First-principles data

reduced-density amorphous InGaZnO4 (ρ = 5.24 g cm⁻³), 11 O atoms (those within 4 Å of the defect) at an O vacancy (charge +2; the missing O was bonded to 1 In, 1 Ga and 1 Zn; nearest metals Ga at 2.1 Å, In at 2.4 Å, Zn at 2.4 Å, Zn at 2.8 Å and In at 3.2 Å) by r²SCAN (remark: not checked against measurements; a learned potential made the glass; without the cell's charged background, about 0.2 eV higher per unit of positive charge) => mean initial-state O 1s binding-energy shift (relative to the same atoms without the defect) 0.17 eV